At the PBEsol ΔSCF on r2SCAN+rVV10 geometries level, a Ru atom (bonded to 5 C, and to 4 Ru of the surface) of intact adsorbed (benzene)(1,3-cyclohexadiene)ruthenium on pristine ruthenium (0001) substrate (coverage 0.99 per nm²) (remark: not checked against measurements; partly dissociated, with a bond stretched by over 18%; less sure for a transition metal in a compound) shows a core-level Ru 3d5/2 binding-energy shift (relative to Ru bonded to 10 C in gaseous Ru(C6H6)(chd), after adding the adsorbate-free surface's work function) of -0.40 eV.